| Formula | Symmetry | Case | Functional | Remark | κ_lat perpendicular to c at 300 K [W/(m K)] | c-axis lattice thermal conductivity κL at 300 K [W/(m K)] |
|---|---|---|---|---|---|---|
| ZnInGaO4 | R3m | Sb on Zn's site, ordered model, charge +2, 1 unpaired electron, no free-carrier scattering, 1e20 defects/cm³ | r2SCAN + T-matrix and Boltzmann transport | this method missed its lab check on dopants that give free carriers; the defect's scattering is probably a little low; leaves out scattering by the defect's spin or reorientation; the real, disordered material conducts heat much less well | 14.1 | 9.19 |